DFT results

amorphous SiO2 with an OH coverage of 4.1 nm⁻², etch step (*O)3Si(OH) + HF(g) → (*O)3SiF + H2O(g) (HF replacing OH), at a site where one Si atom starts bonded to O at 1.60, O at 1.63, O at 1.64, O at 1.64 Å, 1.45 nm² cell by transition-state theory on HSE06-D3(BJ)//r²SCAN+rVV10 (remark: r2SCAN+rVV10 missed its lab check on barriers; one patch of a glass that a learned potential made; one site of one small amorphous model; the surface is metastable, as it has a lower form) → log10 of the surface reaction rate constant in s⁻¹ at 25 °C, from the adsorbed state -9.8, log10 of the surface reaction rate constant in s⁻¹ at 250 °C, from the adsorbed state -0.4, log10 of the surface reaction rate constant in s⁻¹ at 600 °C, from the adsorbed state 4.7